DFT results

amorphous InGaZnO4 (cooled at 3 K/ps), O atom (bonded to 1 In, 1 Ga and 2 Zn; 3.50 Å from the defect) at interstitial H (charge +1; as a hydroxyl; nearest metals Zn at 2.4 Å, Zn at 2.5 Å, In at 2.6 Å, In at 2.8 Å and Ga at 3.3 Å) | DFT (r2SCAN) (remark: not checked against measurements; a learned potential made the glass; without the cell's charged background, about 0.2 eV higher per unit of positive charge; with the core hole its sign may differ) | initial-state O 1s binding energy relative to the average for oxygen in the defect-free film 0.64 eV | O 1s binding energy shift without final-state effects, relative to the same atom in the absence of the defect 0.18 eV